Simulation summary

Al(CH3)2I/Cu(111) by RPBE//rev-vdW-DF2 (remark: the same calculation in rev-vdW-DF2 missed its lab check) => ΔE_ads (negative for stable adsorption) -0.48 eV, formation energy relative to Al(s), CH4(g), HI(g) and H2(g) -0.13 eV
elementary step CH3N(CH)CH2* + O* → CH3N(C)CH2* + OH* on Mo(110) by rev-vdW-DF2 => length of the breaking C-H bond in the transition state 1.53 Å, transition-state H–O distance for the bond being formed 1.21 Å, absolute value of the transition-state imaginary frequency, frozen slab 1395 cm^-1, Bader charge on the adsorbate in the transition state (net) -1.86 e, zero-point vibrational energy correction to the forward reaction barrier -0.11 eV
free pair of neutral sulfur and nickel atoms, lowest electronic state found, relative to the separate atoms by scalar-relativistic MP2 (remark: not checked against measurements; less sure, as one determinant describes the pair poorly) => interaction potential at an internuclear distance of 0.6 Å 493.1 eV, interaction potential at an internuclear distance of 1.8 Å -2.860 eV
hexagonal-phase La2O3(0001) hydroxylated to 10.0 OH groups/nm², reaction O-H* + SiMe3(NMe2) → O-SiMe3* + HNMe2 (SiMe3(NMe2) = (dimethylamino)trimethylsilane), 1.20 nm² cell by ωB97M-V//r2SCAN+rVV10 (remark: r2SCAN+rVV10 missed its lab check on barriers; the slab has a lower form; the surface has many forms, and lower ones may exist) => reaction barrier from the adsorbed state 1.09 eV, saddle-point energy relative to the isolated reactants 0.30 eV
first-order saddle point along the gas-phase oxidative-addition pathway from CuI + HCl to CuHClI, triplet path by ωB97X-D3(BJ) => magnitude of the imaginary wavenumber 216 cm^-1, net charge of the first reactant fragment from Hirshfeld population analysis 0.15 e, net spin population (α − β) on the first reactant moiety 1.61
tetragonal (P42/nmc) HfO2 with Al on 6.25% of the cation sites and Nb on 6.25% of the cation sites, clamped to the polar phase's (001) plane at -2% biaxial strain, in its own lowest orientation, one quasi-random Hf28Al2Nb2O64 cell by GGA-PBEsol (remark: the same calculation in r2SCAN+rVV10 missed its lab check; the tetragonal cell is distorted, and is tetragonal only on average) => orientationally averaged static dielectric constant, clamped cell 28.0, static εr normal to the film (constant strain, C4 axis along the film normal) 18.3, lowest principal static dielectric constant at constant strain 18.2, second-largest principal static permittivity at constant strain 28.3, highest principal component of the static clamped-strain permittivity 37.5
amorphous indium gallium zinc oxide with an atomic ratio of In:Ga:Zn = 1:2:1, Zn atom (bonded to 4 O; 3.83 Å from the defect) at an O vacancy holding one H (charge -1; as H on metal; the missing O was bonded to 3 Ga; nearest metals In at 1.6 Å, Zn at 1.7 Å, In at 2.6 Å, Ga at 2.7 Å and Zn at 3.9 Å) by r2SCAN meta-GGA (remark: such values missed their lab check; a learned potential made the glass; metals trap two of the electrons, and in HSE06 such forms are almost never as stable as charge +1) => ⁶⁷Zn C_Q -27.2 MHz, quadrupolar asymmetry parameter ηQ 0.39
the gas-phase ion-pair formation e⁻ + Mg(allyl)2 → Mg(allyl)⁺ + allyl⁻ + e⁻ by r2SCAN-D4//ωB97X-D3(BJ) (remark: not checked against measurements) => minimum energy thermochemically required for the reaction at 0 K 8.45 eV
β-Si3N4(0001) surface with 6.0 NH2/nm² and 6.0 NH/nm², reaction N-H* + B2H6 → N-B2H5* + H2 (first ligand exchange), 1.50 nm² cell by ωB97M-V//r2SCAN+rVV10 (remark: not checked against measurements; other bonds change too) => energy of reaction between isolated reactants and isolated products -0.64 eV, ΔE_rxn from the separated reactants to the adsorbed products, prior to desorption -0.71 eV, E_des of the gaseous product 0.07 eV
tetragonal (P42/nmc) HfO2 with Ga on 18.8% of the cation sites and compensating vacancies on 4.69% of the O sites, stress-free, one quasi-random Hf26Ga6O61 cell by DFT-LDA (remark: not checked against measurements; the tetragonal cell is distorted, and is tetragonal only on average) => smallest of the three pseudocubic lattice parameters 4.990 Å, pseudocubic lattice parameter bpc, with apc ≤ bpc ≤ cpc 5.015 Å, largest pseudocubic lattice parameter 5.087 Å
amorphous Al2O3 with a surface OH density of 7.2 nm⁻², O atom (bonded to S, and to Al of the surface) of intact adsorbed MeSO3H, coverage 0.90 per nm² by r2SCAN on r2SCAN+rVV10 geometries (remark: one small patch, and a learned potential made the glass; the surface is metastable, as it has a lower form; at best metastable, as a reacted form is lower) => net Bader charge of the oxygen atom in the ground state -1.43 e, O Bader charge (core-hole state, incl. hole charge) -0.81 e, Bader electrons gained by the adsorbate upon core-hole creation (overestimates the charge transfer) 0.11
H-atom loss on electron ionization of gaseous ZrH3(SH) (products: ZrH2(SH)⁺ + H + 2 e⁻) by ωB97M-V//ωB97X-D3(BJ) (remark: not checked against measurements) => minimum energy thermochemically required for the reaction at 0 K 10.23 eV
unsupported ultrathin film of alpha-phase Ga2O3 (corundum, R-3c) consisting of 6 cation layers parallel to (11-20), indexed on a 5.0 × 5.0 × 13.4 Å cell, with 4 H2O taken up on each face per 39 Å² cell by one-shot HSE06 on r2SCAN+rVV10 orbitals and geometries (remark: the same calculation in r2SCAN+rVV10 missed its lab check) => specific surface energy (mean of both faces, relative to the crystal and free H2O at 0 K) -0.3 J/m², integral adsorption energy per H2O, starting from the uncovered film (negative for exothermic uptake) -1.063 eV
single Au adatom on Si(100)-(2×1):H (1 H per Si dimer atom) by transition-state theory on HSE06//r2SCAN+rVV10 (remark: the same calculation in r2SCAN+rVV10 missed its lab check on barriers; the prefactor is assumed, and may be tenfold off) => hop frequency per pathway in the easiest direction at 25 °C 0.029 s⁻¹, hop frequency per pathway in the easiest direction at 100 °C 27 s⁻¹, hop frequency per pathway in the easiest direction at 250 °C 74000 s⁻¹, hop frequency per pathway in the easiest direction at 400 °C 6.3e+06 s⁻¹
aqueous Si(OH)F2-OSiH3 + F⁻ reaction (Si–O cleavage, SiO2 cluster model), 3 further explicit waters, etchant at 1 mol/L, associative path by DLPNO-CCSD(T)/CBS//B3LYP-D4 plus ωB97M-V/SMD solvation (remark: this method missed its lab check; the change with temperature is unreliable) => common logarithm of the transition-state theory (TST) rate per bond per second in 1 molar etchant at 80 °C 0.3
free-standing (-101) slab of monoclinic (P21/c) Hf0.5Zr0.5O2 with 5 cation layers, Hf and Zr in alternate planes, bare by r2SCAN+rVV10 (remark: not checked against measurements) => ECoN in cation layer 1 (numbered from the side with the higher vacuum level) 5.0, ECoN in cation layer 2 (numbered from the side with the higher vacuum level) 6.8, ECoN in cation layer 3 (numbered from the side with the higher vacuum level) 6.6, ECoN in cation layer 4 (numbered from the side with the higher vacuum level) 6.8, ECoN in cation layer 5 (numbered from the side with the higher vacuum level) 5.0
gas-phase electron-impact dissociative ionization CF3Cl + e⁻ → Cl⁺ + CF3 + 2e⁻ by ωB97M-V//ωB97X-D3(BJ) => minimum energy thermochemically required for the reaction at 0 K 16.76 eV
bare TiN(100) slab, reaction MoF6 → MoF6* (between the inhibitors) at a full inhibitor layer of butylphosphonic acid (bound by BuPO3H2 → PC4H10O3* + ½ H2; 5.6 per nm²), less one molecule per cell,, 1.78 nm² cell by r2SCAN+rVV10 (remark: not checked against measurements) => ΔE, separated reactants → adsorbed products -3.54 eV
model SiOCH: methylated a-SiO2, 2.8 Si-CH3 nm⁻², 1.4 OH nm⁻², bis(ethylcyclopentadienyl)ruthenium adsorbed on a full inhibitor layer of pivalic acid (bound by tBuCOOH + OH* → C5H9O2* + H2O; 0.7 per nm²), 1.45 nm² cell by transition-state theory on ωB97M-V//r2SCAN+rVV10 (remark: not checked against measurements; one patch of a glass that a learned potential made; the slab may have a lower form; with estimated vibrations) => Arrhenius parameter Ea of molecular desorption at 250 °C 0.74 eV, log10 of the rate constant for non-dissociative desorption in s⁻¹ at 150 °C 9.4, log10 of the rate constant for non-dissociative desorption in s⁻¹ at 250 °C 11.1, log10 of the rate constant for non-dissociative desorption in s⁻¹ at 350 °C 12.2
interstitial H near the interface of Al2O3 on As-terminated In0.5Ga0.5As(001), 1.3 Å into the In0.5Ga0.5As from interface 2, the lower As-terminated (001) face of In0.5Ga0.5As against Al2O3, bonded to 1 As at charge +1, bonded to 1 As at charge -1 by r2SCAN meta-GGA (remark: one site in one model; shallow levels aren't counted) => stable charge state q for EF anywhere in the In0.5Ga0.5As band gap 1 e
CH2NC adsorbed on Ni/Si-terminated NiSi(111) by rev-vdW-DF2 => net charge of the adsorbed species by Bader analysis -1.90 e, work function change upon adsorption at one adsorbate per 1.16 nm² -0.32 eV, wavenumber of the stiffest harmonic adsorbate mode 3024 cm^-1
gaseous SF6 by PBE0-D3(BJ) => magnitude of the dipole moment 0.00 D, HOMO level -12.38 eV, theoretical HOMO–LUMO gap 11.00 eV, zero-point vibrational energy 55.7 kJ mol⁻¹, S° at T = 298 K 292 J/(mol K), harmonic IR peak position of the most intense band 952 cm^-1
aqueous conversion of [Ru(HO2)(H2O)5]³⁺ (octahedral, triplet, ligand bound by 1 O, protonated at O) to [Ru(HO2)(H2O)5]³⁺ (octahedral, singlet, ligand bound by 1 O, protonated at O), ligand, in any protonation state: peroxide by ωB97M-V/SMD//B3LYP-D4 with no outer waters (remark: not checked against measurements; a structure keeps a stray imaginary mode; a ligand is largely a radical, so the oxidation state is only formal) => Gibbs energy change under standard-state conditions at 25 °C 29.0 kJ mol⁻¹
free-standing (-111) slab of monoclinic (P21/c) HfO2 with 3 cation layers, with 4 H2O taken up on each face per 44 Å² cell by one-shot HSE06 on r2SCAN+rVV10 orbitals and geometries (remark: not checked against measurements; some molecules are loosely bound and turn easily; sensitive to the arrangement of H) => ionization energy shift with respect to the bare film (referenced to the bulk band edge, average of both faces) -1.81 eV
H-covered bixbyite In2O3(111) (4.5 H/nm², initially bare), 1.78 nm² cell by rev-vdW-DF2//r2SCAN+rVV10 (remark: a rebuilt layer, which a real surface needn't reach; electrons probably enter the slab's conduction band, so it's sensitive to the cell and method) => change in the vacuum level from the unmodified surface, with potentials aligned deep in the slab -0.86 eV
N* on Al/Sc-terminated Al3Sc(111), 1.1 N atoms/nm², most stable site by rev-vdW-DF2 (remark: this method missed its lab check on pure metals) => ΔE_N = E(N*) + (3/2) E(H2, gas) − E(*) − E(NH3, gas) -0.44 eV
heavily doped GaAs (F-43m) with 1.56% substitution of Ga by Ge ([Ge] = 3.4×10²⁰ cm⁻³), periodic array of neutral dopants, at the undoped r2SCAN lattice, no spin-orbit coupling by TASK on r2SCAN geometries (remark: the same calculation in HSE06 missed its lab check) => rigid-band blue shift of the absorption edge of the undoped host at the same electron density 0.592 eV, rigid-band conductivity effective mass of the pure host at the same free-electron density 0.189 m0, unscreened plasma energy Ep for an equal density of conduction electrons in the frozen band structure of the undoped crystal 1.58 eV
indium gallium oxide (amorphous, 2 In per 1 Ga), H atom (neighbours In at 1.77 Å (which has 4 O), In at 1.97 Å (5 O); nearest O at 2.50 and 2.76 Å) at an O vacancy holding one H (charge +1; as H on metal; the missing O was bonded to 2 In and 1 Ga; nearest metals In at 1.9 Å, In at 2.1 Å, Ga at 2.6 Å, Ga at 3.1 Å and Ga at 3.3 Å) by HSE06 on r2SCAN geometries (remark: such values missed their lab check, which had only other elements; a learned potential made the glass) => ²H quadrupolar coupling constant (C_Q) 0.068 MHz, quadrupolar asymmetry parameter ηQ 0.32
zinc-blende CdS in F-43m, interstitial Cl by HSE06 hybrid DFT (remark: a lower state may be missing; this method missed its lab check) => q_max (stable charge states) 1 e, lowest stable defect charge state -1 e
zincblende GeSi in F-43m, No. 216, Si vacancy (V_Si), an ordered alloy, charge -1, spin 3/2, about Td symmetry, nucleus: Ge with 3 Si at 2.42 Å, with the most spin, mean of 4 alike by PBEsol on HSE06 geometries => Voronoi atomic spin population ρ 0.272 electrons
Pt adatom defect in free-standing monolayer WSe2 (2H phase) by rev-vdW-DF2 (remark: such values missed their lab check) => (+1/0) thermodynamic transition level above the valence band edge -0.70 eV, donor ionization energy (+1/0) 2.30 eV, ε(+1/0) vs. vacuum -6.01 eV, acceptor ionization energy (0/-1) 1.70 eV, (0/-1) thermodynamic transition level below the conduction band edge -0.10 eV, ε(0/-1) vs. vacuum -3.62 eV
wurtzite-structure AlN containing 8.33 at.% zinc and 8.33 at.% hafnium relative to total cations, (0001) film at +2% biaxial strain, one quasi-random Al40Zn4Hf4N48 cell by r2SCAN+rVV10 (remark: not checked against measurements) => vL along c at constant D 8.62 km s⁻¹